DFT results

Crystal; Case; Functional; Remark; ⁷¹Ga quadrupole coupling constant (C_Q) [MHz]
amorphous In-Ga-Zn-O (In:Ga:Zn = 3:2:1); Ga atom (bonded to 4 O at 1.82 to 1.88 Å), defect-free, quenched sample 4; HSE06 on r2SCAN geometries; "such values missed their lab check; a learned potential made the glass"; 10.6